In$_{2}$MnS$_{2}$Se$_{2}$ (P1) (on the lattice of MnGa2S2Se2) was studied in DFT (r2SCAN), where its lowest optical-branch frequency at the BZ center (negative for an imaginary mode) equals 70.38 cm⁻¹.
When MnAl (τ, P4/mmm) at ambient pressure is measured, the ordered moment is 1.94 μB (for Mn). manganese aluminum (P4/mmm) (at 10 GPa) was studied in PBEsol+SOC, where its electronic density of states near the Fermi level (within about 0.2 eV) equals 0.979 states/eV per atom, its maximum site-projected spin moment equals 1.755 Bohr magnetons and its maximum absolute site-resolved orbital moment m$_{orb}$ equals 0.032 Bohr magnetons.
Within PET-OMat-S (machine-learned potential), Al4P3As (I-42m) is found to have a formation energy from the elements of -0.59 eV/atom.
Within r²SCAN+D3(BJ)-ATM, CuLa$_{2}$LiO$_{2}$Se$_{2}$ (P-4m2) (remark: without LO-TO splitting) is found to have a maximum zone-center phonon frequency (no LO-TO splitting) of 462 cm⁻¹.
La2Ge2Se (R-3m) was studied in PET-OMAD-S (machine-learned potential), where its cell volume per atom equals 25.2 Å³ per atom.
PbGaIO$_{6}$ (P312) (-0.5% biaxial strain in the (0001) plane) was studied in hybrid DFT (HSE06), where its calculated energy band gap equals 3.13 eV.
Within DFT (r2SCAN), ordered Sn$_{0.5}$Si$_{0.5}$P (I-42d) is found to have a cell volume per atom of 21.7 Å³ per atom.
ordered Mg$_{0.75}$Cd$_{0.25}$ZnZr (I4mm) was studied in HSEsol, where its calculated energy band gap equals 0.00 eV.
Within mBJ, ZnSiN2 (R-3m) is found to have a calculated smallest valence-to-conduction band gap at the same k-point of 4.069 eV.
Within DFT (r2SCAN), GaInCuAuTe$_{4}$ (I-4) is found to have a cell volume per atom of 30.2 Å³ per atom.
Within r²SCAN+D3(BJ)-ATM, InTlK$_{2}$Cl$_{8}$ (I-4) (at 1 GPa) is found to have an average ε$_{∞}$ of 2.865, a directionally averaged long-wavelength refractive index of 1.693 and a Δn (n$_{e}$ − n$_{o}$) of -0.011.
Within EAM (force field), AuAg$_{2}$ (I4/mmm) (+2% biaxial strain in the (001) plane) is found to have a cell volume per atom of 17.0 Å³ per atom.